{"compound": "ZrTaSe2Te2", "space_group": "P-3m1", "method": "LDA (VWN)", "density of states within about 0.4 eV of the Fermi level [states/eV per atom]": 0.408}
{"compound": "LaIrCoP2", "space_group": "I-4m2", "method": "TM", "density of states within about 0.4 eV of the Fermi level [states/eV per atom]": 0.642}
{"compound": "WPt6Ni", "space_group": "P4/mmm", "system": "iridium dopant on a platinum site (Ir_Pt) (next to 8 Pt and 4 W), 1/24 substitution", "method": "PBEsol", "density of states within about 0.4 eV of the Fermi level [states/eV per atom]": 1.088, "spin polarisation near the Fermi level [%]": -12.22, "net spin moment of the cell [μB]": 2.251, "largest spin moment on one atom [μB]": 0.372}
{"compound": "ZrMoAl6", "space_group": "P4/mmm", "system": "Y substituting for Zr, 1 in 4", "method": "r2SCAN-L", "density of states within about 0.4 eV of the Fermi level [states/eV per atom]": 0.373}
{"compound": "Ti5Nb5Mo2", "space_group": "C2/m", "system": "neutral missing titanium atom (v_Ti) (next to 6 Mo, 6 Nb and 2 Ti), 36-atom supercell", "method": "HISS", "density of states within about 0.4 eV of the Fermi level [states/eV per atom]": 0.975}
{"compound": "PdSiGe2P2", "space_group": "P1", "method": "WC", "density of states within about 0.4 eV of the Fermi level [states/eV per atom]": 0.138}
{"compound": "Cu6MoO8", "space_group": "Pm-3", "system": "As substituting for O, 1 in 16", "method": "PBEsol", "density of states within about 0.4 eV of the Fermi level [states/eV per atom]": 0.536, "spin polarisation near the Fermi level [%]": -6.06, "net spin moment of the cell [μB]": 2.203, "largest spin moment on one atom [μB]": 0.269}
{"compound": "La2PtCu3Al4", "space_group": "P-4m2", "method": "vdW-DF3-opt1", "density of states within about 0.4 eV of the Fermi level [states/eV per atom]": 0.652}
{"compound": "MgIn7", "space_group": "Fm-3m", "method": "optPBE-vdW", "remark": "doubtful", "density of states within about 0.4 eV of the Fermi level [states/eV per atom]": 0.527}
{"compound": "TiTa2VC3", "space_group": "R3m", "method": "MS-PBEl", "density of states within about 0.4 eV of the Fermi level [states/eV per atom]": 0.528}
{"compound": "Sr4Nb3O10", "space_group": "I4/mmm", "system": "neutral missing strontium atom (v_Sr) (12-fold site), 34-atom supercell", "method": "HSE06", "density of states within about 0.4 eV of the Fermi level [states/eV per atom]": 0.177}
{"compound": "CeNi2Ge2", "space_group": "I4/mmm", "system": "cobalt dopant on a nickel site (Co_Ni), Co doping level: 25%", "method": "r²SCAN", "density of states within about 0.4 eV of the Fermi level [states/eV per atom]": 1.611, "spin polarisation near the Fermi level [%]": 30.26, "net spin moment of the cell [μB]": 2.607, "largest spin moment on one atom [μB]": 1.380}